gaseous TiCp(OMe)3, name: (cyclopentadienyl)trimethoxotitanium
functional: B2GP-PLYP-D3(BJ)//ωB97X-D3(BJ)
remark: not checked against measurements
vertical ionisation energy (VIE): 8.55 eV
adiabatic IP: 7.88 eV
AEA: 0.29 eV
anion vertical electron detachment energy (VEDE): 0.91 eV

gaseous Ga(SiMe3)Cl2, name: dichloro(trimethylsilyl)gallium
functional: B2GP-PLYP-D3(BJ)//ωB97X-D3(BJ)
remark: not checked against measurements
vertical ionisation energy (VIE): 9.57 eV
adiabatic IP: 8.77 eV
vertical electron affinity (VEA): 0.20 eV
AEA: 1.14 eV
anion vertical electron detachment energy (VEDE): 2.18 eV

gaseous AlH2(NHtBu), name: (tert-butylamido)dihydridoaluminium
functional: B2GP-PLYP-D3(BJ)//ωB97X-D3(BJ)
vertical ionisation energy (VIE): 8.88 eV

gaseous AlI2, name: aluminium diiodide
functional: CCSD(T)//ωB97X-D3(BJ)
remark: not checked against measurements
vertical ionisation energy (VIE): 7.89 eV
vertical electron affinity (VEA): 2.00 eV
AEA: 2.66 eV
anion vertical electron detachment energy (VEDE): 3.03 eV

gaseous SMe, name: methanethiyl radical
functional: CCSD(T)//ωB97X-D3(BJ)
remark: not checked against measurements
vertical ionisation energy (VIE): 9.26 eV
vertical electron affinity (VEA): 1.76 eV
anion vertical electron detachment energy (VEDE): 1.84 eV

gaseous SiCl2(SMe2), name: dichloro(dimethyl sulfide)silicon
functional: CCSD(T)//ωB97X-D3(BJ)
remark: not checked against measurements
vertical ionisation energy (VIE): 8.37 eV
adiabatic IP: 7.62 eV
adiabatic electron affinity (anion is a weakly bound complex of fragments): 0.81 eV
vertical detachment energy of the anion (weakly bound fragments): 1.71 eV

gaseous Pt(CO)3(NH3), name: amminetricarbonylplatinum
functional: PBE0-D3(BJ)//ωB97X-D3(BJ)
remark: not checked against measurements
vertical ionisation energy (VIE): 8.40 eV
adiabatic IP: 7.48 eV
vertical electron affinity (VEA): 0.43 eV
adiabatic electron affinity (anion is a weakly bound complex of fragments): 1.42 eV
vertical detachment energy of the anion (weakly bound fragments): 1.66 eV

gaseous CF3C≡CH, name: 3,3,3-trifluoropropyne
functional: CCSD(T)//ωB97X-D3(BJ)
vertical ionisation energy (VIE): 12.25 eV
adiabatic IP: 11.86 eV

gaseous MnO2F, name: fluorodioxomanganese
functional: CCSD(T)//ωB97X-D3(BJ)
remark: not checked against measurements; a ground state's spin is unsure; spin-contaminated
vertical ionisation energy (VIE): 12.00 eV

gaseous InMe(NEtMe), name: (ethylmethylamido)(methyl)indium
functional: CCSD(T)//ωB97X-D3(BJ)
remark: not checked against measurements
vertical ionisation energy (VIE): 7.05 eV
adiabatic IP: 5.92 eV
vertical electron affinity (VEA): 1.14 eV
AEA: 1.66 eV
anion vertical electron detachment energy (VEDE): 1.92 eV

gaseous TMDSO, name: 1,1,3,3-tetramethyldisiloxane
functional: CCSD(T)//ωB97X-D3(BJ)
vertical ionisation energy (VIE): 10.33 eV
adiabatic IP: 9.48 eV

gaseous SiMe(OEt)3, name: triethoxy(methyl)silane
functional: ωB97M-V//ωB97X-D3(BJ)
remark: not checked against measurements
vertical ionisation energy (VIE): 9.94 eV
adiabatic IP: 9.25 eV

gaseous C2Cl4, name: tetrachloroethylene
functional: r2SCAN-D4//ωB97X-D3(BJ)
remark: this method's mean absolute error is over its lab check's limit
vertical ionisation energy (VIE): 9.06 eV
AEA: 0.84 eV

gaseous AsClBr2, name: dibromochloroarsine
functional: B2GP-PLYP-D3(BJ)//ωB97X-D3(BJ)
vertical ionisation energy (VIE): 10.19 eV

gaseous ZnH(CF3), name: hydrido(trifluoromethyl)zinc
functional: ωB97M-V//ωB97X-D3(BJ)
remark: not checked against measurements
vertical ionisation energy (VIE): 11.08 eV
adiabatic IP: 10.18 eV
AEA: 0.29 eV
anion vertical electron detachment energy (VEDE): 1.26 eV

gaseous WMe, name: methyltungsten
functional: PBE0-D3(BJ)//ωB97X-D3(BJ)
remark: not checked against measurements
vertical ionisation energy (VIE): 7.53 eV
adiabatic IP: 7.39 eV
vertical electron affinity (VEA): 0.61 eV
AEA: 0.62 eV
anion vertical electron detachment energy (VEDE): 0.62 eV